When NiMoAs (P-62m) is calculated with GGA-PBEsol (remark: without LO-TO splitting), the top optical phonon is 303 cm⁻¹.

When SnAg3 (Cmcm) is calculated with r²SCAN+SOC (remark: doubtful: it includes the strain energy of another functional's geometry), the energy of formation is 0.1 eV per atom. As measured, SnAg3 (ε, Pmmn) has a formation enthalpy of -16.7 kJ/mol (298 K, nominal composition Ag0.744Sn0.256, tin solution calorimetry).

We ran HSE06 hybrid DFT on a film, in (010) orientation, of V2Ti3C5 (about 8 Å thick, with Cr for the outermost Ti) and found that its calculated band gap is 0.0 eV.

When RuNb2 (I4/mmm) is calculated with HISS, the density of states within about 0.4 eV of the Fermi level is 0.537 states/eV per atom.

When a film, in (100) orientation, of MnWTa2 (about 9 Å thick ({110} on the underlying cubic axes), with Fe for the outermost Mn) is calculated with HSE06 hybrid DFT, the density of states within about 0.2 eV of the Fermi level is 0.533 states/eV per atom.

We ran HSE06 hybrid DFT on Hf3ZrC4 (P4/mmm) and found that its density of states within about 0.2 eV of the Fermi level is 0.101 states/eV per atom.

When Sn at the Ti position (Sn_Ti) in TiHf5N6 (P-6m2) (1 in 4) is calculated with r2SCAN meta-GGA, the substitution energy is 6.7 eV.

When a neutral P vacancy (V_P) in GaBPAs (R3m) (under -1.2% of biaxial strain in the (0001) plane (on the ordered crystal's own axes), 28-atom cell, from the pure elements) is calculated with GGA-PBEsol, the defect formation energy is 1.8 eV.

When the (100) surface of PdNiAu6 (I4/mmm) (4.0 Å film) is calculated with GGA-PBEsol, the mean distance to the nearest neighbour is 2.686 Å, the distance between the film's outermost nuclei is 2.298 Å and the shortest distance between two atoms is 2.591 Å.

We ran SCAN on Ga2In3AlTe6 (Cm) (remark: doubtful: it includes the strain energy of another functional's geometry) and found that its energy of mixing from In2GaTe3 and Al2GaTe3 in the C2/m structure is -2.602 meV/atom.

When CeCs2I3Br3 (P1) is calculated with SOGGA, the energy of mixing from Cs2CeBr6 and Cs2CeI6 in the P-3m1 structure is 5.295 meV/atom.

When Fe2Ta2LaSr3O12 (P1) is calculated with SOGGA, the density of states within about 0.4 eV of the Fermi level is 0.277 states/eV per atom, the spin polarisation near the Fermi level is -99.21 % and the largest spin moment on one atom is 3.807 μB.

When Ti at the vanadium position (Ti_V) (next to 3 Ge and 7 Si) in Mo2V2Ge3Si5 (Amm2) (1 in 6) is calculated with rev-vdW-DF2, the density of states within about 0.4 eV of the Fermi level is 0.360 states/eV per atom.

We ran HSE06 hybrid DFT on the (100) surface plane of NiPdCo (C2/m) (15.9 Å film) and found that its work function is 4.4 eV.

When the (11-20) surface plane of NiSrH6 (R-3m) (11.6 Å film) is calculated with GGA-PBEsol, the surface energy is 0.7 J/m².

When a two-dimensional crystal of CdI2 (R-3m) (1 layer) is calculated with r²SCAN+D3(BJ), the cleavage energy is 0.2 J/m².

When a neutral H interstitial (H_i) in FeHgC4N4S4 (I-4) (28-atom cell) is calculated with PBEsol+DMFT, the largest lasting moment of a d shell in the paramagnet is 3.632 μB and the largest instantaneous moment of a d shell is 3.721 μB.

We ran r2SCAN meta-GGA on a neutral W vacancy (V_W) (site 1 of 3) in ordered Ta0.5Nb0.5W3 (Cmmm) (32-atom cell) and found that its mean outward shift of the defect site's first shell of neighbours is -0.046 Å and its largest shift of a host atom is 0.066 Å.

We ran r²SCAN+D3(BJ) on the (100) surface plane of Hf5N4 (I4/m) (3.5 Å film) and found that its work function is 2.7 eV.

When CaAuIn (Pnma) is calculated with r2SCAN meta-GGA, the energy of formation is -0.8 eV per atom.

We ran r2SCAN meta-GGA on the (111) surface plane of Ni6Y2B (Fm-3m) (17.8 Å film) and found that its calculated band gap is 0.0 eV.

We ran r2SCAN meta-GGA on the (0001) surface plane of Al2Ti6O (P-3m1) (9.3 Å film) and found that its surface energy is 2.4 J/m².

When Y2LuNi3In3 (Amm2) is calculated with MACE-MPA-0 (machine-learned potential), the shear modulus (Hill average) is 37.69 GPa, the Young's modulus (Hill average) is 98.10 GPa, the highest zone-centre vibration of the computed cell is 176.8 cm⁻¹, the energy of mixing from YNiIn and LuNiIn in the P-62m structure is 0.378 meV/atom, the Poisson's ratio (Hill average) is 0.301 and the longitudinal speed of sound in a polycrystal is 4.074 km/s.

We ran r2SCAN meta-GGA on Fe at the Al position (Fe_Al) (site 2 of 2) in Al4V8CN3 (P-3m1) (25% Fe) and found that its lattice constant a is 2.848 Å, its lattice constant c is 26.03 Å, its mean distance from the doped site to its 12 nearest neighbours is 2.730 Å and its change in volume per atom is -1.137 %.